| crystal | space group | method | result |
|---|---|---|---|
| Sr7NbSi2N9 | P21/m | G0W0 with the Wannier-Mott model (from r2SCAN) | lowest direct exciton energy (G0W0+BSE) 2.86 eV |
| germylrubidium | P21/m, no. 11 | G0W0 with the Bethe-Salpeter equation (from r2SCAN) | lowest direct exciton energy (G0W0+BSE) 3.95 eV; calculated electron–hole binding energy counted in the optical gap E_opt 0.61 eV |
| BaSrH3Cl | P3m1, no. 156 | G0W0 with the Bethe-Salpeter equation (from r2SCAN) | lowest direct exciton energy (G0W0+BSE) 3.89 eV; calculated electron–hole binding energy counted in the optical gap E_opt 0.28 eV |
| calcite-type aluminum orthoborate | R-3c, no. 167 | G0W0 with the Bethe-Salpeter equation (from r2SCAN) | lowest direct exciton energy (G0W0+BSE) 8.27 eV; calculated electron–hole binding energy counted in the optical gap E_opt 1.30 eV |
| ilmenite-type magnesium metagermanate | R-3, no. 148 | G0W0 with the Bethe-Salpeter equation (from r2SCAN) | lowest direct exciton energy (G0W0+BSE) 6.70 eV; calculated electron–hole binding energy counted in the optical gap E_opt 0.41 eV |
| chalcopyrite silver aluminum sulfide | I-42d, no. 122 | G0W0 with the Wannier-Mott model (from r2SCAN) | lowest direct exciton energy (G0W0+BSE) 3.40 eV |
| BaZrN2 | P4/nmm | G0W0 with the Wannier-Mott model (from r2SCAN) | lowest direct exciton energy (G0W0+BSE) 2.13 eV |
| LiHSO4 | P1 | G0W0 with the Bethe-Salpeter equation (from r2SCAN) | lowest direct exciton energy (G0W0+BSE) 8.33 eV; calculated electron–hole binding energy counted in the optical gap E_opt 1.85 eV |
| Rb2WO4 | C2/m | G0W0 with the Bethe-Salpeter equation (from r2SCAN) | lowest direct exciton energy (G0W0+BSE) 5.74 eV; calculated electron–hole binding energy counted in the optical gap E_opt 1.81 eV |
| Mg2IrH5 | Cmcm, no. 63 | G0W0 with the Wannier-Mott model (from r2SCAN) | lowest direct exciton energy (G0W0+BSE) 1.48 eV |
| magnesium alanate | P-3m1, no. 164 | G0W0 with the Bethe-Salpeter equation (from r2SCAN) | lowest direct exciton energy (G0W0+BSE) 7.10 eV; calculated electron–hole binding energy counted in the optical gap E_opt 0.94 eV |
| triclinic CaGe2O5 | - | G0W0 with the Wannier-Mott model (from r2SCAN) | lowest direct exciton energy (G0W0+BSE) 5.17 eV |
| Lu3SeSF5 | R3m, no. 160 | G0W0 with the Wannier-Mott model (from r2SCAN) | lowest direct exciton energy (G0W0+BSE) 4.15 eV |
| zinc selenide | - | G0W0 with the Wannier-Mott model (from r2SCAN) | lowest direct exciton energy (G0W0+BSE) 2.74 eV |
| Ba2AlH7 | C2/c, no. 15 | G0W0 with the Bethe-Salpeter equation (from r2SCAN) | lowest direct exciton energy (G0W0+BSE) 4.58 eV; calculated electron–hole binding energy counted in the optical gap E_opt 0.62 eV |